crystal	system	method	shortest bond length from La to the ligand's carbonyl O [Å]	longest bond length from La to the ligand's carbonyl O [Å]	shortest La–O(aqua) bond length [Å]	longest La–OH2 bond length [Å]
[La(C$_{5}$H$_{7}$O$_{2}$)(H$_{2}$O)$_{7}$]2+ cation in aqueous media	tricapped trigonal prismatic, singlet, ligand bound by 2 carbonyl O; ligand, in any protonation state: acetylacetonate	B3LYP-D4/C-PCM with no outer waters	2.485	2.524	2.662	2.696